Calculated properties

- ZrCu2Cd [Fm-3m, #225]: isotropic Eliashberg theory in r2SCAN superconducting temperature by isotropic Eliashberg theory 0.0 K
- Sm3Co2Ge4 [C2/m, #12]: DFT-r2SCAN shear modulus 56 GPa, Young's modulus 139 GPa
- YbBr2 [Pbcn], (100) surface: DFT-r2SCAN surface energy 0.30 J/m2
- Ga2SbAs [I-42d], start: r²SCAN: G0W0 from r2SCAN least direct gap by G0W0 from r2SCAN 1.19 eV, excess of the least direct gap over the band gap by G0W0 from r2SCAN 0.00 eV; vs experimental value: GaAs0.5Sb0.5 (alloy, F-43m): band gap 0.81 eV